Calculated properties

With DFT-r2SCAN, we obtain for Y2ScMgC [P4/mmm] a N_4d(E<sub>F</sub>) of Y in states/(eV·Y atom) of 1.14, a N_3d(E<sub>F</sub>) of Sc in states/(eV·Sc atom) of 0.79 and a N_2p(E<sub>F</sub>) of C in states/(eV·C atom) of 0.049. With DFT-r2SCAN, we obtain for LaIn<sub>2</sub>Ga [P4/mmm, #123] a N_5d(E<sub>F</sub>) of La in states/(eV·La atom) of 0.64, a N_4f(E<sub>F</sub>) of La in states/(eV·La atom) of 0.14, a N_5s(E<sub>F</sub>) of In in states/(eV·In atom) of 0.087, a N_5p(E<sub>F</sub>) of In in states/(eV·In atom) of 0.32, a N_4s(E<sub>F</sub>) of Ga in states/(eV·Ga atom) of 0.10 and a N_4p(E<sub>F</sub>) of Ga in states/(eV·Ga atom) of 0.37. Calculations on MnIr<sub>3</sub> [Pm-3m, #221] with DFT-r2SCAN yield a N_3d(E<sub>F</sub>) of Mn in states/(eV·Mn atom) of 0.59 and a N_5d(E<sub>F</sub>) of Ir in states/(eV·Ir atom) of 0.97. Calculations on Ca<sub>2</sub>Ni<sub>3</sub>CuSn<sub>4</sub> [P-4m2, #115] with DFT-r2SCAN yield a N_3d(E<sub>F</sub>) of Ca in states/(eV·Ca atom) of 0.38, a N_3d(E<sub>F</sub>) of Ni in states/(eV·Ni atom) of 0.52, a N_3d(E<sub>F</sub>) of Cu in states/(eV·Cu atom) of 0.12, a N_5s(E<sub>F</sub>) of Sn in states/(eV·Sn atom) of 0.037 and a N_5p(E<sub>F</sub>) of Sn in states/(eV·Sn atom) of 0.45. With r2SCAN+rVV10, we obtain for LaAcTh<sub>2</sub>As<sub>4</sub> [P2/m, #10] a N_4s(E<sub>F</sub>) of As in states/(eV·As atom) of 0.002 and a N_4p(E<sub>F</sub>) of As in states/(eV·As atom) of 0.077. Calculations on In2Ga3Sn2 [P-1] with DFT-r2SCAN yield a N_5s(E<sub>F</sub>) of In in states/(eV·In atom) of 0.096, a N_5p(E<sub>F</sub>) of In in states/(eV·In atom) of 0.22, a N_4s(E<sub>F</sub>) of Ga in states/(eV·Ga atom) of 0.059, a N_4p(E<sub>F</sub>) of Ga in states/(eV·Ga atom) of 0.22, a N_5s(E<sub>F</sub>) of Sn in states/(eV·Sn atom) of 0.061 and a N_5p(E<sub>F</sub>) of Sn in states/(eV·Sn atom) of 0.37. Calculations on BaAg<sub>2</sub>InSn [Imm2, #44] with DFT-r2SCAN yield a N_5d(E<sub>F</sub>) of Ba in states/(eV·Ba atom) of 0.71, a N_4d(E<sub>F</sub>) of Ag in states/(eV·Ag atom) of 0.039, a N_5s(E<sub>F</sub>) of In in states/(eV·In atom) of 0.074, a N_5p(E<sub>F</sub>) of In in states/(eV·In atom) of 0.28, a N_5s(E<sub>F</sub>) of Sn in states/(eV·Sn atom) of 0.041 and a N_5p(E<sub>F</sub>) of Sn in states/(eV·Sn atom) of 0.51. With DFT-r2SCAN, we obtain for SrCa<sub>3</sub>Pt<sub>2</sub> [Pmc2<sub>1</sub>, #26] a N_4d(E<sub>F</sub>) of Sr in states/(eV·Sr atom) of 0.30, a N_3d(E<sub>F</sub>) of Ca in states/(eV·Ca atom) of 0.23 and a N_5d(E<sub>F</sub>) of Pt in states/(eV·Pt atom) of 0.066. With r2SCAN+U+rVV10, we obtain for LiTl<sub>3</sub>Mn<sub>2</sub>Br<sub>9</sub> [P-3m1, #164] a N_6s(E<sub>F</sub>) of Tl in states/(eV·Tl atom) of 0.00, a N_6p(E<sub>F</sub>) of Tl in states/(eV·Tl atom) of 0.001, a N_3d(E<sub>F</sub>) of Mn in states/(eV·Mn atom) of 0.22 and a N_4p(E<sub>F</sub>) of Br in states/(eV·Br atom) of 0.14. With DFT-r2SCAN, we obtain for Ti<sub>4</sub>V<sub>2</sub>C<sub>3</sub>S<sub>3</sub> [C2/c, #15] a N_3d(E<sub>F</sub>) of Ti in states/(eV·Ti atom) of 0.59, a N_3d(E<sub>F</sub>) of V in states/(eV·V atom) of 0.94, a N_2p(E<sub>F</sub>) of C in states/(eV·C atom) of 0.051 and a N_3p(E<sub>F</sub>) of S in states/(eV·S atom) of 0.074. Calculations on Ba<sub>2</sub>Mg<sub>5</sub>Ag<sub>3</sub> [Ibam, #72] with DFT-r2SCAN yield a N_5d(E<sub>F</sub>) of Ba in states/(eV·Ba atom) of 1.22 and a N_4d(E<sub>F</sub>) of Ag in states/(eV·Ag atom) of 0.027. With DFT-r2SCAN, we obtain for ScMg<sub>6</sub>Zn<sub>6</sub> [Immm, #71] a N_3d(E<sub>F</sub>) of Sc in states/(eV·Sc atom) of 0.92 and a N_3d(E<sub>F</sub>) of Zn in states/(eV·Zn atom) of 0.005. With r2SCAN+rVV10, we obtain for LaPu<sub>2</sub>I<sub>6</sub> [C2/m, #12] a N_5d(E<sub>F</sub>) of La in states/(eV·La atom) of 0.89, a N_4f(E<sub>F</sub>) of La in states/(eV·La atom) of 0.16, a N_6d(E<sub>F</sub>) of Pu in states/(eV·Pu atom) of 0.27, a N_5f(E<sub>F</sub>) of Pu in states/(eV·Pu atom) of 1.93 and a N_5p(E<sub>F</sub>) of I in states/(eV·I atom) of 0.036. Calculations on Ag3InCl8 [C2/m] with r2SCAN+rVV10 yield a N_4d(E<sub>F</sub>) of Ag in states/(eV·Ag atom) of 0.73, a N_5s(E<sub>F</sub>) of In in states/(eV·In atom) of 0.001, a N_5p(E<sub>F</sub>) of In in states/(eV·In atom) of 0.017 and a N_3p(E<sub>F</sub>) of Cl in states/(eV·Cl atom) of 0.39. With r2SCAN+rVV10, we obtain for Ti<sub>2</sub>Se<sub>2</sub>S [R-3m, #166] a N_3d(E<sub>F</sub>) of Ti in states/(eV·Ti atom) of 0.73, a N_4p(E<sub>F</sub>) of Se in states/(eV·Se atom) of 0.17 and a N_3p(E<sub>F</sub>) of S in states/(eV·S atom) of 0.094. Calculations on In<sub>6</sub>Al<sub>7</sub> [R-3m, #166] with DFT-r2SCAN yield a N_5s(E<sub>F</sub>) of In in states/(eV·In atom) of 0.13, a N_5p(E<sub>F</sub>) of In in states/(eV·In atom) of 0.26 and a N_3p(E<sub>F</sub>) of Al in states/(eV·Al atom) of 0.24. Calculations on ScZrCuGa [F-43m] with DFT-r2SCAN yield a N_3d(E<sub>F</sub>) of Sc in states/(eV·Sc atom) of 0.62, a N_4d(E<sub>F</sub>) of Zr in states/(eV·Zr atom) of 0.71, a N_3d(E<sub>F</sub>) of Cu in states/(eV·Cu atom) of 0.10, a N_4s(E<sub>F</sub>) of Ga in states/(eV·Ga atom) of 0.005 and a N_4p(E<sub>F</sub>) of Ga in states/(eV·Ga atom) of 0.15. With DFT-r2SCAN, we obtain for Ir5ZnAl4 [P4/mmm] a N_5d(E<sub>F</sub>) of Ir in states/(eV·Ir atom) of 0.16, a N_3d(E<sub>F</sub>) of Zn in states/(eV·Zn atom) of 0.013 and a N_3p(E<sub>F</sub>) of Al in states/(eV·Al atom) of 0.053. Calculations on RhIrZn<sub>2</sub> [Fm-3m, #225] with DFT-r2SCAN yield a N_4d(E<sub>F</sub>) of Rh in states/(eV·Rh atom) of 0.93, a N_5d(E<sub>F</sub>) of Ir in states/(eV·Ir atom) of 0.94 and a N_3d(E<sub>F</sub>) of Zn in states/(eV·Zn atom) of 0.034. With DFT-r2SCAN, we obtain for Y<sub>2</sub>Pt<sub>2</sub>In [Cmmm, #65] a N_4d(E<sub>F</sub>) of Y in states/(eV·Y atom) of 0.56, a N_5d(E<sub>F</sub>) of Pt in states/(eV·Pt atom) of 0.15, a N_5s(E<sub>F</sub>) of In in states/(eV·In atom) of 0.026 and a N_5p(E<sub>F</sub>) of In in states/(eV·In atom) of 0.51. With DFT-r2SCAN, we obtain for Sr<sub>2</sub>MnPt<sub>2</sub> [Immm, #71] a N_4d(E<sub>F</sub>) of Sr in states/(eV·Sr atom) of 0.42, a N_3d(E<sub>F</sub>) of Mn in states/(eV·Mn atom) of 0.35 and a N_5d(E<sub>F</sub>) of Pt in states/(eV·Pt atom) of 0.13. With DFT-r2SCAN, we obtain for Sc2RuIn3 [P63/mmc] a N_3d(E<sub>F</sub>) of Sc in states/(eV·Sc atom) of 0.80, a N_4d(E<sub>F</sub>) of Ru in states/(eV·Ru atom) of 0.78, a N_5s(E<sub>F</sub>) of In in states/(eV·In atom) of 0.021 and a N_5p(E<sub>F</sub>) of In in states/(eV·In atom) of 0.23. Calculations on LaAl<sub>5</sub> [P6/mmm, #191] with DFT-r2SCAN yield a N_5d(E<sub>F</sub>) of La in states/(eV·La atom) of 0.80, a N_4f(E<sub>F</sub>) of La in states/(eV·La atom) of 0.15 and a N_3p(E<sub>F</sub>) of Al in states/(eV·Al atom) of 0.28. Calculations on LaYIr<sub>2</sub>Ge<sub>4</sub> [Immm, #71] with DFT-r2SCAN yield a N_5d(E<sub>F</sub>) of La in states/(eV·La atom) of 0.53, a N_4f(E<sub>F</sub>) of La in states/(eV·La atom) of 0.068, a N_4d(E<sub>F</sub>) of Y in states/(eV·Y atom) of 0.35, a N_5d(E<sub>F</sub>) of Ir in states/(eV·Ir atom) of 0.38, a N_4s(E<sub>F</sub>) of Ge in states/(eV·Ge atom) of 0.023 and a N_4p(E<sub>F</sub>) of Ge in states/(eV·Ge atom) of 0.24. With DFT-r2SCAN, we obtain for Ni<sub>2</sub>IrZn<sub>8</sub> [C2/m, #12] a N_3d(E<sub>F</sub>) of Ni in states/(eV·Ni atom) of 0.37, a N_5d(E<sub>F</sub>) of Ir in states/(eV·Ir atom) of 0.42 and a N_3d(E<sub>F</sub>) of Zn in states/(eV·Zn atom) of 0.007. With DFT-r2SCAN, we obtain for Sc<sub>3</sub>CoAl<sub>5</sub> [Amm2, #38] a N_3d(E<sub>F</sub>) of Sc in states/(eV·Sc atom) of 0.67, a N_3d(E<sub>F</sub>) of Co in states/(eV·Co atom) of 0.61 and a N_3p(E<sub>F</sub>) of Al in states/(eV·Al atom) of 0.24. Calculations on Y<sub>4</sub>CuSe<sub>2</sub>S [P2/m, #10] with DFT-r2SCAN yield a N_4d(E<sub>F</sub>) of Y in states/(eV·Y atom) of 0.93, a N_3d(E<sub>F</sub>) of Cu in states/(eV·Cu atom) of 0.084, a N_4p(E<sub>F</sub>) of Se in states/(eV·Se atom) of 0.13 and a N_3p(E<sub>F</sub>) of S in states/(eV·S atom) of 0.063. Calculations on Ca<sub>2</sub>Mg<sub>3</sub>Cu<sub>2</sub>Ga [Cm, #8] with DFT-r2SCAN yield a N_3d(E<sub>F</sub>) of Ca in states/(eV·Ca atom) of 0.36, a N_3d(E<sub>F</sub>) of Cu in states/(eV·Cu atom) of 0.053, a N_4s(E<sub>F</sub>) of Ga in states/(eV·Ga atom) of 0.033 and a N_4p(E<sub>F</sub>) of Ga in states/(eV·Ga atom) of 0.58. With DFT-r2SCAN, we obtain for La2Pd4CuGe3 [P-4m2] a N_5d(E<sub>F</sub>) of La in states/(eV·La atom) of 0.72, a N_4f(E<sub>F</sub>) of La in states/(eV·La atom) of 0.085, a N_4d(E<sub>F</sub>) of Pd in states/(eV·Pd atom) of 0.29, a N_3d(E<sub>F</sub>) of Cu in states/(eV·Cu atom) of 0.14, a N_4s(E<sub>F</sub>) of Ge in states/(eV·Ge atom) of 0.045 and a N_4p(E<sub>F</sub>) of Ge in states/(eV·Ge atom) of 0.56. With DFT-r2SCAN, we obtain for LaIrAsF [P4/nmm, #129] a N_5d(E<sub>F</sub>) of La in states/(eV·La atom) of 0.22, a N_4f(E<sub>F</sub>) of La in states/(eV·La atom) of 0.041, a N_5d(E<sub>F</sub>) of Ir in states/(eV·Ir atom) of 0.16, a N_4s(E<sub>F</sub>) of As in states/(eV·As atom) of 0.001, a N_4p(E<sub>F</sub>) of As in states/(eV·As atom) of 0.10 and a N_2p(E<sub>F</sub>) of F in states/(eV·F atom) of 0.008. Calculations on Hf<sub>2</sub>Ti<sub>3</sub>P<sub>2</sub> [C2/m, #12] with DFT-r2SCAN yield a N_5d(E<sub>F</sub>) of Hf in states/(eV·Hf atom) of 0.54, a N_3d(E<sub>F</sub>) of Ti in states/(eV·Ti atom) of 0.99 and a N_3p(E<sub>F</sub>) of P in states/(eV·P atom) of 0.068. Calculations on Ba<sub>4</sub>GaBr<sub>3</sub> [P2/c, #13] with r2SCAN+rVV10 yield a N_5d(E<sub>F</sub>) of Ba in states/(eV·Ba atom) of 0.61, a N_4s(E<sub>F</sub>) of Ga in states/(eV·Ga atom) of 0.006, a N_4p(E<sub>F</sub>) of Ga in states/(eV·Ga atom) of 1.15 and a N_4p(E<sub>F</sub>) of Br in states/(eV·Br atom) of 0.024.